amorphous In-Ga-Zn oxide (In:Ga:Zn = 5:1:3), O atom (bonded to 1 In, 1 Ga and 2 Zn; 2.51 Å from the defect) at an O vacancy holding one H (charge -1; as H on metal; the missing O was bonded to 1 In, 1 Ga and 1 Zn; nearest metals Zn at 1.5 Å, In at 2.1 Å, Ga at 2.5 Å, Zn at 3.3 Å and Zn at 3.4 Å)
functional: r²SCAN
remark: such values missed their lab check; a learned potential made the glass; it may ionize in a larger cell; metals trap two of the electrons, and in HSE06 such forms are almost never as stable as charge +1; the sign means little, as η is near 1
nuclear quadrupole coupling constant C_Q of ¹⁷O: 1.59 MHz
quadrupole asymmetry parameter η: 0.94

first transition state in the aqueous cleavage of the Si-C bond of Si(OH)2F-CH2SiH3 (a cluster model of SiC or SiCO) by two HF, 3 further explicit waters, etchant at 1 mol/L, its parts already together, associative path; at this point: Si-F forms
functional: B3LYP-D4/C-PCM
length of the Si–C bond to the leaving group: 1.847 angstrom
magnitude of the imaginary wavenumber: 154 cm^-1
interatomic distance r(Si-F) for the developing bond: 2.294 angstrom
∠(incoming group···central atom–leaving group): 84 °

bare MgO(100), reaction Mg* + 2 HCl(g) + PEt3(g) → Mg vacancy holding 2 H + MgCl2(PEt3)(g) at a top Mg atom (originally bonded to 5 O), 1.41 nm² cell
functional: RPBE//r2SCAN+rVV10
remark: not checked against measurements
overall ΔE per removed atom: -0.14 eV

the reaction SiH3CH3* → CH3* + SiH3* on Si-terminated MnP-type RhSi(011) (axes b < a < c) precovered with 8.8 Cl per nm², 1.58 nm² cell
functional: harmonic transition-state theory on rev-vdW-DF2
remark: this method missed its lab check on clean surfaces' barriers; a pose with a barely broken bond is lower; an adsorbed state may be short-lived; the saddle has no imaginary mode on a rigid slab
log10 kf(200 °C) in s⁻¹: 1.8
log10 kf(300 °C) in s⁻¹: 3.2
log10 kf(400 °C) in s⁻¹: 4.1